RPBE on rescaled r²SCAN geometries gives a free-standing (11$\bar{2}$0) nanofilm (thickness 0.68 nm) of ruthenium (P6$_3$/mmc) (5 atomic layers, 300 K, current along [0001]) (remark: not checked against measurements; functionals differ widely on its moments) a ballistic conductance per width (Fermi level shifted by -0.2 eV) of 10.9 G₀/nm, a ballistic conductance per width (Fermi level shifted by -0.1 eV) of 11.8 G₀/nm, a ballistic conductance per width (Fermi level shifted by +0.1 eV) of 11.5 G₀/nm and a ballistic conductance per width (Fermi level shifted by +0.2 eV) of 12.4 G₀/nm. RPBE on rescaled r²SCAN geometries gives a free-standing (110) nanofilm (thickness 0.68 nm) of iridium (Fm$\bar{3}$m) (5 atomic layers, with 9.5 Cl atoms/nm² adsorbed in an ordered layer on the top face, 300 K, current along [1-10]) (remark: not checked against measurements; functionals differ widely on its moments; the adsorbed atoms are so close that they probably repel and overlap) a ballistic conductance per width of 14.2 G₀/nm, a ballistic conductance per cross-sectional area of 1.61 ×10¹⁵ S/m², a ratio to the bulk's ballistic conductance per area of 0.806, a ratio to the bulk's conductivity (at the same constant relaxation time) of 0.501 and a ratio to the clean film's ballistic conductance (along the same crystal direction) of 0.975. r2SCAN gives a free-standing (0001) nanofilm (thickness 1.11 nm) of molybdenum phosphide (P$\bar{6}$m2) (7 atomic layers, both faces Mo-terminated, with 5.5 H atoms/nm² adsorbed in an ordered layer on the top face, 300 K, current along [1-100]) (remark: not checked against measurements) a ballistic conductance per width of 7.70 G₀/nm, a ballistic conductance per cross-sectional area of 0.536 ×10¹⁵ S/m², a ratio to the bulk's ballistic conductance per area of 0.903, a ratio to the bulk's conductivity (at the same constant relaxation time) of 0.445 and a ratio to the clean film's ballistic conductance (along the same crystal direction) of 0.928. r2SCAN gives a free-standing (111) nanofilm (thickness 0.62 nm) of copper (Fm$\bar{3}$m) (3 atomic layers, with 9 H atoms/nm² adsorbed in an ordered layer on the top face, 300 K, current along [1-21]) (remark: not checked against measurements) a ballistic conductance per width (Fermi level shifted by -0.2 eV) of 7.70 G₀/nm, a ballistic conductance per width (Fermi level shifted by -0.1 eV) of 6.94 G₀/nm, a ballistic conductance per width (Fermi level shifted by +0.1 eV) of 6.08 G₀/nm and a ballistic conductance per width (Fermi level shifted by +0.2 eV) of 6.58 G₀/nm. RPBE on rescaled r²SCAN geometries predicts that a free-standing (100) nanofilm (thickness 1.02 nm) of scandium trialuminide (Pm$\bar{3}$m) (5 atomic layers, both faces Al-terminated, with 6 F atoms/nm² adsorbed in an ordered layer on the top face, 300 K, current along [011]) (remark: not checked against measurements) has a ballistic conductance per width (Fermi level shifted by -0.2 eV) of 5.71 G₀/nm, a ballistic conductance per width (Fermi level shifted by -0.1 eV) of 5.45 G₀/nm, a ballistic conductance per width (Fermi level shifted by +0.1 eV) of 4.77 G₀/nm and a ballistic conductance per width (Fermi level shifted by +0.2 eV) of 6.22 G₀/nm. r2SCAN predicts that a free-standing (001) nanofilm (thickness 1.17 nm) of molybdenum disilicide (I4/mmm) (9 atomic layers, both faces Si-terminated and cut 1.29 Å above the next Mo layer, with 9.7 F atoms/nm² adsorbed in an ordered layer on the top face, 300 K, current along [010]) (remark: not checked against measurements) has a ballistic conductance per width of 5.27 G₀/nm, a ballistic conductance per cross-sectional area of 0.348 ×10¹⁵ S/m², a ratio to the bulk's ballistic conductance per area of 3.21, a ratio to the bulk's conductivity (at the same constant relaxation time) of 2.45 and a ratio to the clean film's ballistic conductance (along the same crystal direction) of 1.55. RPBE on rescaled r²SCAN geometries predicts that a free-standing 0.61 nm thick (110) film of NiAl (Pm-3m) (3 atomic layers, with 8.6 H atoms/nm² adsorbed in an ordered layer on the top face, 300 K, current along [001]) (remark: not checked against measurements) has a ballistic conductance per width (Fermi level shifted by -0.2 eV) of 7.99 G₀/nm, a ballistic conductance per width (Fermi level shifted by -0.1 eV) of 8.09 G₀/nm, a ballistic conductance per width (Fermi level shifted by +0.1 eV) of 6.99 G₀/nm and a ballistic conductance per width (Fermi level shifted by +0.2 eV) of 6.41 G₀/nm. r2SCAN predicts that a free-standing 0.73 nm thick (110) film of Ag (Fm-3m) (5 atomic layers, 300 K, current along [001]) (remark: not checked against measurements) has a ballistic conductance per width of 7.48 G₀/nm, a ballistic conductance per cross-sectional area of 0.799 ×10¹⁵ S/m², a ratio to the bulk's ballistic conductance per area of 0.933 and a ratio to the bulk's conductivity (at the same constant relaxation time) of 0.786. r2SCAN gives a free-standing 2.95 nm thick (110) film of RuAl (Pm-3m) (14 atomic layers, with 7.9 N atoms/nm² adsorbed in an ordered layer on the top face, 300 K, current along [1-10]) (remark: not checked against measurements; magnetic here, unlike the bulk, perhaps spuriously; functionals differ widely on its moments) a ballistic conductance per width (Fermi level shifted by -0.2 eV) of 33.4 G₀/nm, a ballistic conductance per width (Fermi level shifted by -0.1 eV) of 31.7 G₀/nm, a ballistic conductance per width (Fermi level shifted by +0.1 eV) of 27.6 G₀/nm and a ballistic conductance per width (Fermi level shifted by +0.2 eV) of 24.1 G₀/nm. RPBE on rescaled r²SCAN geometries predicts that a free-standing 0.73 nm thick (111) film of Mo (Im-3m) (8 atomic layers, with 5.8 H atoms/nm² adsorbed in an ordered layer on the top face, 300 K, current along [10-1]) (remark: not checked against measurements) has a ballistic conductance per width (Fermi level shifted by -0.2 eV) of 5.77 G₀/nm, a ballistic conductance per width (Fermi level shifted by -0.1 eV) of 5.57 G₀/nm, a ballistic conductance per width (Fermi level shifted by +0.1 eV) of 4.84 G₀/nm and a ballistic conductance per width (Fermi level shifted by +0.2 eV) of 4.04 G₀/nm. r2SCAN gives a free-standing (100) nanofilm (thickness 3.04 nm) of rhodium metal (Fm$\bar{3}$m) (16 atomic layers, 300 K, current along [011]) (remark: not checked against measurements) a ballistic conductance per width of 70.0 G₀/nm, a ballistic conductance per cross-sectional area of 1.78 ×10¹⁵ S/m², a ratio to the bulk's ballistic conductance per area of 0.771 and a ratio to the bulk's conductivity (at the same constant relaxation time) of 0.624. RPBE on rescaled r²SCAN geometries predicts that a free-standing (001) nanofilm (thickness 1.25 nm) of titanium monosilicide (Pnma) (20 atomic layers, both faces Si/Ti-terminated and cut 1.13 Å above the next Si/Ti layer, 300 K, current along [010]) (remark: not checked against measurements) has a ballistic conductance per width of 5.62 G₀/nm, a ballistic conductance per cross-sectional area of 0.345 ×10¹⁵ S/m², a ratio to the bulk's ballistic conductance per area of 1.37 and a ratio to the bulk's conductivity (at the same constant relaxation time) of 0.923. PBEsol + non-self-consistent spin-orbit coupling on rescaled r²SCAN geometries gives a free-standing (110) nanofilm (thickness 0.7 nm) of tantalum (Im$\bar{3}$m) (3 atomic layers, with 6.5 N atoms/nm² adsorbed in an ordered layer on the top face, 300 K, current along [1-1-1]) (remark: not checked against measurements) a ballistic conductance per width of 7.69 G₀/nm, a ballistic conductance per cross-sectional area of 0.856 ×10¹⁵ S/m², a ratio to the bulk's ballistic conductance per area of 0.472, a ratio to the bulk's conductivity (at the same constant relaxation time) of 0.270 and a ratio to the clean film's ballistic conductance (along the same crystal direction) of 0.610. r2SCAN gives a free-standing (100) nanofilm (thickness 1.77 nm) of cobalt disilicide (Fm$\bar{3}$m) (13 atomic layers, both faces Si-terminated, 300 K, current along [011]) (remark: not checked against measurements) a ballistic conductance per width of 19.4 G₀/nm, a ballistic conductance per cross-sectional area of 0.850 ×10¹⁵ S/m², a ratio to the bulk's ballistic conductance per area of 1.06 and a ratio to the bulk's conductivity (at the same constant relaxation time) of 0.944. PBEsol on rescaled r²SCAN geometries predicts that a free-standing (111) nanofilm (thickness 1.24 nm) of titanium disilicide (Fddd) (with a the shortest axis and c the longest, 20 atomic layers, both faces Si-terminated and cut 0.28 Å above the next Si layer, 300 K, current along [10-1]) (remark: not checked against measurements; partly reconstructed from the ideal cut) has a ballistic conductance per width of 6.17 G₀/nm, a ballistic conductance per cross-sectional area of 0.387 ×10¹⁵ S/m², a ratio to the bulk's ballistic conductance per area of 0.661 and a ratio to the bulk's conductivity (at the same constant relaxation time) of 0.336. r2SCAN gives a free-standing (111) nanofilm (thickness 0.61 nm) of titanium nitride (Fm$\bar{3}$m) (5 atomic layers, both faces Ti-terminated, 300 K, current along [1-21]) (remark: not checked against measurements; magnetic here, unlike the bulk, perhaps spuriously) a ballistic conductance per width (Fermi level shifted by -0.2 eV) of 5.17 G₀/nm, a ballistic conductance per width (Fermi level shifted by -0.1 eV) of 5.04 G₀/nm, a ballistic conductance per width (Fermi level shifted by +0.1 eV) of 5.79 G₀/nm and a ballistic conductance per width (Fermi level shifted by +0.2 eV) of 6.24 G₀/nm. PBEsol predicts that a free-standing 4.99 nm thick (110) film of CoAl (Pm-3m) (25 atomic layers, 300 K, current along [1-10]) (remark: not checked against measurements) has a ballistic conductance per width (Fermi level shifted by -0.2 eV) of 23.1 G₀/nm, a ballistic conductance per width (Fermi level shifted by -0.1 eV) of 22.5 G₀/nm, a ballistic conductance per width (Fermi level shifted by +0.1 eV) of 29.8 G₀/nm and a ballistic conductance per width (Fermi level shifted by +0.2 eV) of 38.1 G₀/nm. PBEsol on rescaled r²SCAN geometries predicts that a free-standing (100) nanofilm (thickness 0.74 nm) of rhodium aluminide (Pm$\bar{3}$m) (5 atomic layers, both faces Al-terminated, 300 K, current along [010]) (remark: not checked against measurements; functionals differ widely on its moments) has a ballistic conductance per width (Fermi level shifted by -0.2 eV) of 5.54 G₀/nm, a ballistic conductance per width (Fermi level shifted by -0.1 eV) of 7.04 G₀/nm, a ballistic conductance per width (Fermi level shifted by +0.1 eV) of 9.21 G₀/nm and a ballistic conductance per width (Fermi level shifted by +0.2 eV) of 11.3 G₀/nm. RPBE on rescaled r²SCAN geometries gives a free-standing (11$\bar{2}$0) nanofilm (thickness 1.78 nm) of osmium (P6$_3$/mmc) (13 atomic layers, 300 K, current along [0001]) (remark: not checked against measurements; the relaxation wasn't fully converged; functionals differ widely on its moments) a ballistic conductance per width (Fermi level shifted by -0.2 eV) of 21.7 G₀/nm, a ballistic conductance per width (Fermi level shifted by -0.1 eV) of 22.1 G₀/nm, a ballistic conductance per width (Fermi level shifted by +0.1 eV) of 23.3 G₀/nm and a ballistic conductance per width (Fermi level shifted by +0.2 eV) of 21.2 G₀/nm. RPBE on rescaled r²SCAN geometries predicts that a free-standing (100) nanofilm (thickness 0.23 nm) of zirconium nitride (Fm$\bar{3}$m) (1 atomic layer, 300 K, current along [001]) (remark: not checked against measurements; a slightly lower magnetic state may exist) has a ballistic conductance per width (Fermi level shifted by -0.2 eV) of 3.21 G₀/nm, a ballistic conductance per width (Fermi level shifted by -0.1 eV) of 3.90 G₀/nm, a ballistic conductance per width (Fermi level shifted by +0.1 eV) of 4.89 G₀/nm and a ballistic conductance per width (Fermi level shifted by +0.2 eV) of 5.32 G₀/nm. RPBE on rescaled r²SCAN geometries predicts that a free-standing (100) nanofilm (thickness 0.41 nm) of gold (Fm$\bar{3}$m) (2 atomic layers, 300 K, current along [011]) (remark: not checked against measurements) has a ballistic conductance per width (Fermi level shifted by -0.2 eV) of 4.96 G₀/nm, a ballistic conductance per width (Fermi level shifted by -0.1 eV) of 5.07 G₀/nm, a ballistic conductance per width (Fermi level shifted by +0.1 eV) of 5.28 G₀/nm and a ballistic conductance per width (Fermi level shifted by +0.2 eV) of 5.39 G₀/nm. r2SCAN predicts that a free-standing 0.22 nm thick (110) film of W (Im-3m) (1 atomic layer, 300 K, current along [001]) (remark: not checked against measurements) has a ballistic conductance per width (Fermi level shifted by -0.2 eV) of 9.49 G₀/nm, a ballistic conductance per width (Fermi level shifted by -0.1 eV) of 9.53 G₀/nm, a ballistic conductance per width (Fermi level shifted by +0.1 eV) of 9.24 G₀/nm and a ballistic conductance per width (Fermi level shifted by +0.2 eV) of 9.18 G₀/nm. RPBE on rescaled r²SCAN geometries gives a free-standing 0.66 nm thick (100) film of CoSi (P213) (12 atomic layers, both faces Co/Si-terminated and cut 0.87 Å above the next Co/Si layer, with 5.2 O atoms/nm² adsorbed in an ordered layer on the top face, 300 K, current along the less conductive in-plane <100> axis) (remark: not checked against measurements) a ballistic conductance per width of 1.56 G₀/nm, a ballistic conductance per cross-sectional area of 0.181 ×10¹⁵ S/m², a ratio to the bulk's ballistic conductance per area of 2.40, a ratio to the bulk's conductivity (at the same constant relaxation time) of 2.04 and a share of the ballistic conductance in the majority spin channel of 76 %. r2SCAN gives a free-standing (100) nanofilm (thickness 3.14 nm) of AlIr (Pm$\bar{3}$m) (21 atomic layers, both faces Al-terminated, 300 K, current along [011]) (remark: not checked against measurements; magnetic here, unlike the bulk, perhaps spuriously) a ballistic conductance per width of 12.8 G₀/nm, a ballistic conductance per cross-sectional area of 0.314 ×10¹⁵ S/m², a ratio to the bulk's ballistic conductance per area of 1.03, a ratio to the bulk's conductivity (at the same constant relaxation time) of 0.940 and a share of the ballistic conductance in the majority spin channel of 61 %.